Computed values

Formula  Space group  Method  Result
ThNi4Cd  F-43m, No. 216  DFT (r2SCAN)  4d-projected electron count per Cd site in the occupied bands 9.9; DOS-weighted average of E − EF over occupied Cd 4d states -9.37 eV
Cs3Ti2Cl9  P63/mmc, No. 194  r²SCAN+U+rVV10  5p-projected electron count per Cs site in the occupied bands 6.0; occupied Cs 5p band centre relative to the VBM -7.53 eV; 3d-projected electron count per Ti site in the occupied bands 2.4; 3p-projected electron count per Cl site in the occupied bands 5.6; occupied Cl 3p band centre relative to the VBM -3.10 eV